DFT (PBEsol) predicts that Heusler AlCu2Ti (uniaxial ε_[110] = +3%, ε⊥ = 0) has a density of states within about 0.2 eV of the Fermi energy of 0.438 states/eV per atom, an average vF of 4.828 10⁵ m/s, a strain energy per atom of 9.303 meV atom⁻¹ and a σ_uniaxial (tensile > 0) of 7.306 GPa.
r²SCAN-L predicts that O7Sr2V2 (space group C2/m, monoclinic) (remark: doubtful) has an electron band mass of 2.41 m₀.
PET-OMat-S (machine-learned potential) gives AuB2Ir2Sc (space group Cmmm, orthorhombic) (remark: without LO-TO splitting) a highest optical phonon frequency at Γ of 627 cm-1.
PET-OMAD-S (machine-learned potential) predicts that AlRbSi (space group P-6m2, hexagonal) has a polycrystalline shear modulus in the Voigt-Reuss-Hill approximation of 24.13 GPa, a Young's modulus E in the Hill approximation of 57.35 GPa, an elastic stiffness coefficient c11 of 99.85 GPa, an elastic stiffness coefficient c12 of 29.04 GPa, an elastic stiffness coefficient c13 of 5.31 GPa and an elastic stiffness coefficient c33 of 37.51 GPa.